monoclinic zirconia (#14), Pt-on-Zr substitution (PtZr), N↑ − N↓ equivalent to 1 μB at q = -3 and 0 μB at q = -4, higher-lying local minimum at q = -4; r2SCAN (remark: one charge is never the lowest (negative U); it has rearranged away from the named sites; such energies were too low in their lab check); vertical photoionisation energy for electron release from charge state -4 1.81 eV
tetragonal barium titanate (#99), W interstitial (W_i); DD-RSH-CAM (remark: the perfect host is probably unstable at 0 K; the guest may have taken a host atom's site; this charge state isn't settled); shortest W–O bond length, q = +2 1.96 angstrom; shortest W–O bond length, q = 0 2.08 angstrom
(Na, F) co-substituted perovskite SrZrO3 (1 Na on Sr sites and 1 F on O sites per 8 formula units), lowest in energy of the configurations tested, no applied stress, space group Pm, referred to pseudocubic axes a ≤ b ≤ c; PBEsol on r2SCAN+rVV10 geometries (remark: not checked against measurements); average Born effective charge of F along the a axis -1.08 e; ⟨Z*bb⟩ of F -1.08 e; ⟨Z*cc⟩ of F -2.59 e
the transition state of the gas-phase ligand exchange RhCl3 + SiH2Cl2 → RhHCl2 + SiHCl3, singlet path; ωB97X-D3(BJ); imaginary frequency magnitude 46 1/cm; length of the additional Rh-Si bond between the two reactants 2.19 angstrom; Mayer bond order of the additional Rh–Si bond between the two reactants 0.94; length of the additional Rh-H bond between the two reactants 1.78 angstrom; Mayer bond order of the additional Rh–H bond between the two reactants 0.34; Hirshfeld charge of the first reactant fragment -0.39 e
C_P-doped InAlP2 (P-4m2) at 6.25% site fraction, 1.4×10²¹ C/cm³, ordered alloy supercell, periodic charge-neutral doping, pristine r2SCAN lattice constants, SOC not included; LAK on r2SCAN geometries (remark: not checked against measurements); Ec(0.21 of Γ→Z) − E_CBM in the undoped host 0.137 eV; Δ energy of the conduction valley 0.21 of the way from Γ to Z above the CBM, doped vs. undoped -0.057 eV; separation of the R conduction valley above the conduction band edge in the pristine host 0.324 eV; change on doping in the energy of the conduction valley at R relative to the band edge -0.080 eV
amorphous In-Ga oxide (In:Ga = 1:2), O atom (bonded to 3 In and 1 Ga at 2.11 to 2.19 Å), defect-free, quenched sample 5; r2SCAN with semicore states (remark: such values missed their lab check; a learned potential made the glass); ¹⁷O quadrupole coupling constant (C_Q) 2.54 MHz
amorphous HfO2 surface at a coverage of 6.7 OH per nm², N atom (bonded to 2 C and Si) of intact adsorbed SiH2(NMe2)2, θ = 0.84 nm⁻²; HSE06 ΔSCF on r2SCAN+rVV10 geometries (remark: not checked against measurements; one small patch, and a learned potential made the glass); core-level N 1s binding-energy shift (relative to N bonded to 2 C and Si in gaseous SiH2(NMe2)2) -0.61 eV
single H substituting for one O in amorphous In–Al oxide of composition In:Al = 2:1, q = 0, H–In = 1.91 and 1.96 Å, nearest O at 2.63 Å from H; r2SCAN (remark: a learned potential made the glass); Bader atomic charge of H -0.45 e
bare Al(111), ordered monolayer of the thiol C2H6S (R-SH → RS* + ½ H2, R = ethyl), 3.63 molecules per nm², 1 per cell; rev-vdW-DF2 (remark: not checked against measurements); work function of the surface without the monolayer 4.25 eV
zinc-blende silicon carbide, B–P complex (BSi–PSi), 3C polytype, charge 0, Cs symmetry, local vibrational mode: the 4th highest of 4, mainly a stretch of C-B, in a phonon gap; r2SCAN; fractional contribution to the mode kinetic energy from a C neighbour 1.77 Å away from the B of the defect 0.50; fraction of the mode's kinetic energy localized on the defect's B atom 0.15; mode KE fraction on one C at 1.75 Å from defect B (higher of 2 values) 0.07; fraction of the mode's kinetic energy on a C atom 1.75 Å from the defect's B atom (smaller fraction of 2 such atoms) 0.06
(110) face of GaAs with no preadsorbed species, etch step (*As)2(*AsH)GaCl → the surface without it + GaCl(g) (GaCl leaving; once the site has reacted with 1 HCl), cell area 1.35 nm²; RPBE//r2SCAN+rVV10 (remark: not checked against measurements; a spin crossing wasn't calculated; a structure isn't fully relaxed; it's only for a move to another site; the saddle may be that of another motion); E_act 2.13 eV; reverse barrier height measured from the adsorbed product state 1.12 eV
Si(100)-(2×1):H with one H bonded to each Si of every dimer, band of the umbrella of CH3 bonded to N (one mode per cell) at the reacting site after the step Si-H* + Hf(NEtMe)4 → Si-NEtMe* + HfH(NEtMe)3, 1.2 nm² surface cell; rev-vdW-DF2 (remark: not checked against measurements; the product may have lower forms); IR intensity per cell from the dynamic dipole normal to the surface 0.5 km/mol